CH₃C-covered Al/Rh-terminated RhAl(110), 1.01 nm² surface supercell by rev-vdW-DF2 (remark: at best metastable in rev-vdW-DF2; a forced packing, past saturation) -> work function for an areal density of 11.9 adsorbates per nm² 3.06 eV, average Bader charge per adsorbate at a coverage of 11.9 nm⁻² -0.81 e
pseudomorphic Ti on Al(100), 2 monolayers by r2SCAN+rVV10 -> electronic work function (EWF) 4.06 eV, nearest-neighbour distance between first-layer atoms and substrate Al atoms 2.88 Å, surface-layer spin moment per atom, magnitude, from Hirshfeld analysis 1.28 μ_B, d-band center of the top layer relative to the Fermi level 1.23 eV
BH adlayer on the Mo(110) surface, 1.12 nm² surface supercell by rev-vdW-DF2 (remark: lies above a mixture of thinner and denser layers in rev-vdW-DF2) -> work function for an areal density of 2.7 adsorbates per nm² 4.82 eV, average Bader charge per adsorbate at a coverage of 2.7 nm⁻² -0.43 e, work function for an areal density of 15.2 adsorbates per nm² 5.14 eV, average Bader charge per adsorbate at a coverage of 15.2 nm⁻² -0.33 e
NH adlayer on the Si-terminated TiSi(210) surface (b < c < a), 0.97 nm² surface supercell by rev-vdW-DF2 (remark: the surface itself rearranges) -> work function for an areal density of 14.4 adsorbates per nm² 4.74 eV, average Bader charge per adsorbate at a coverage of 14.4 nm⁻² -1.34 e, work function for an areal density of 16.4 adsorbates per nm² 5.27 eV, average Bader charge per adsorbate at a coverage of 16.4 nm⁻² -1.32 e, work function for an areal density of 18.5 adsorbates per nm² 4.93 eV, average Bader charge per adsorbate at a coverage of 18.5 nm⁻² -1.28 e
NbP (space group I41md), free-standing 0.99 nm diameter [100] nanowire, 16 atoms per repeat, as Nb8P8 by RPBE on rescaled r2SCAN geometries (remark: this method missed its lab check on elements' work functions) -> workfunction ϕ 4.20 eV
one Pt atom on free-standing pristine graphene, at 2% biaxial tension, where it lands, in a periodic sheet of 72 atoms by r2SCAN+rVV10 -> WF, atom side 4.28 eV
adlayer of iPr-dad on Al/Ni-terminated NiAl(110), 1.64 nm² cell, iPr-dad: 1,4-diisopropyl-1,4-diazabutadiene by rev-vdW-DF2 -> work function for an areal density of 2.4 adsorbates per nm² 2.92 eV, average Bader charge per adsorbate at a coverage of 2.4 nm⁻² -1.53 e
CO adlayer on the W(110) surface, 1.14 nm² surface supercell by rev-vdW-DF2 (remark: a forced packing, past saturation; lies above a mixture of thinner and denser layers in rev-vdW-DF2) -> work function for an areal density of 15.8 adsorbates per nm² 6.92 eV, average Bader charge per adsorbate at a coverage of 15.8 nm⁻² -0.37 e